Simulation summary

The point defect $\mathrm{v_{N}}^{×}$ in orthorhombic ZnSiN$_2$ (site 4a at 0.06 0.6 0.35, N-rich) was studied in DFT (r2SCAN), where its ΔE$_f$ without atomic relaxation equals 5.78 eV and its ΔM$_{tot}$ equals 1 μB.
Within DFT (r2SCAN), the point defect $\mathrm{v_{Pt}}^{×}$ in fluorite-type PtIn$_2$ (Pt-rich) is found to have a ΔE$_f$ without atomic relaxation of 2.21 eV and a ΔM$_{tot}$ of 0.0 μB.
Within r2SCAN+rVV10, the point defect $\mathrm{v_{Ba}}^{×}$ in hexagonal BaTiSe$_3$ (Ba-rich) (remark: Another defect let the crystal relax to a form that is 11 meV per atom lower, so the crystal is unstable at 0 K, and these numbers are for the undistorted form) is found to have a ΔE$_f$ without atomic relaxation of 6.63 eV and a ΔM$_{tot}$ of 0.0 μB.
Within DFT (r2SCAN), a neutral Ti vacancy in Ti4Ni2O (space group Fd-3m) (site 48f at 0.44 0.12 0.12, Ti-rich) is found to have a ΔE$_f$ without atomic relaxation of 3.11 eV and a ΔM$_{tot}$ of -4.7 μB.
Within DFT (r2SCAN), the point defect $\mathrm{v_{Al}}^{×}$ in Ga$_3$AlP$_4$ (space group I$\bar{4}$2m) (Al-rich) is found to have a ΔE$_f$ without atomic relaxation of 5.28 eV and a ΔM$_{tot}$ of 3 μB.
Within DFT (r2SCAN), the point defect $\mathrm{Va_{V}}^{×}$ in Ti$_2$V$_3$Fe (space group R$\bar{3}$m) (V-rich) is found to have a ΔE$_f$ without atomic relaxation of 3.10 eV and a ΔM$_{tot}$ of 0.0 μB.
Within r2SCAN+rVV10, a neutral S vacancy in Au2GeS3 (space group Cmc21) (site 8b at 0.16 0.22 0.26, S-rich) is found to have a ΔE$_f$ without atomic relaxation of 3.25 eV and a ΔM$_{tot}$ of 0.0 μB.
A neutral Se vacancy in HfTi3Se (space group Pnma) (Se-rich) was studied in DFT (r2SCAN), where its ΔE$_f$ without atomic relaxation equals 4.51 eV and its ΔM$_{tot}$ equals 3 μB.